Computed values

compound, symmetry, system, method, remark, ΔE_sub [eV]
ReO3-type AlF3, -, "point defect Ga_Al, sublattice concentration 1/16", LDA, doubtful: it includes the strain energy of another functional's geometry, 4.3
MgCd2STe2, Cm, "I substituting for Te (next to 2 Cd and 2 Mg), 1 in 12", PBEsol, -, 0.5
M-GdNbO4, -, "point defect P_O (3-fold site), sublattice concentration 1/16", PBEsol, -, 7.2
SrCuBi, "R3m, rhombohedral", "point defect Ag_Cu (7-fold site), sublattice concentration 1/8", LDA, doubtful: it includes the strain energy of another functional's geometry, -0.1
HfW3C4, P-1, "Nb substituting for W (site 2 of 2), 1 in 12", PET-OMat-S (machine-learned potential), -, -1.8
LaCu4Ga, "F-43m, cubic", "point defect Zn_Cu, sublattice concentration 1/16", r²SCAN, -, 0.2
TiW2, "Fd-3m, cubic", "vanadium substituting for titanium, sublattice concentration 1/8", SCAN, doubtful: it includes the strain energy of another functional's geometry, 1.1
Hf2S, "P63/mmc, hexagonal", "point defect Te_S, sublattice concentration 1/8", PBEsol, -, 2.8
Pt2CuAl, "P4/mmm, tetragonal", "point defect Ca_Pt, sublattice concentration 1/16", HSE06, -, 2.2
MnGa, R-3m, "Cu substituting for Mn (site 1 of 3), 1 in 13", PBEsol, -, 0.6
stannite-type Cu2ZnGeSe4, -, "point defect Nb_Cu, sublattice concentration 1/8", r2SCAN+SOC, doubtful: it includes the strain energy of another functional's geometry, 1.4
A15 Nb3Te, -, "point defect S_Te, sublattice concentration 1/16", HSE06, -, 0.7
W2RuNi, P4/mmm, "Cu substituting for Ru, 1 in 8", vdW-DF-C09, doubtful: it includes the strain energy of another functional's geometry, 0.9
4H-Ge, "P63/mmc, hexagonal", "point defect Pd_Ge (site 2 of 2), sublattice concentration 1/32", HSE06, doubtful: it includes the strain energy of another functional's geometry, 0.8
ordered ScAs0.5Sb0.5, "R-3m, rhombohedral", "point defect Te_Sb, sublattice concentration 1/7", PET-MAD-S 1.6 (machine-learned potential), -, -1.0
SnGe8Si3, "P3m1, trigonal", "point defect As_Ge (site 1 of 8), sublattice concentration 1/32", LDA, doubtful: it includes the strain energy of another functional's geometry, 0.4